{"compound": "D03 Cu3Al", "system": "point defect Si(Al), 1 out of 8", "method": "r2SCAN+SOC", "average DOS within approximately ±0.4 eV of the Fermi level [states/eV per atom]": 0.264}
{"compound": "intermetallic Fe4Co3", "system": "thin film exposing the (001) face, t_film ≈ 10 Å, surface ∥ parent {100}_cubic", "method": "PBEsol+DMFT", "theoretical band-gap energy [eV]": 0.0}
{"compound": "intermetallic Pt5NiCu4", "space_group": "P4/mmm, no. 123", "method": "PBEsol", "average DOS within approximately ±0.2 eV of the Fermi level [states/eV per atom]": 0.995, "spin polarization near EF [%]": -20.78, "isotropic shear modulus μ (Hill approximation) [GPa]": 75.88, "aggregate Young's modulus Y (VRH) [GPa]": 205.2, "elastic constant C11 [GPa]": 361.7, "elastic constant C12 [GPa]": 156.9}
{"compound": "intermetallic Rh5Al", "system": "thin film exposing the (101) face, t_film ≈ 11 Å, surface ∥ parent {331}_cubic", "method": "HSE06", "theoretical band-gap energy [eV]": 0.0}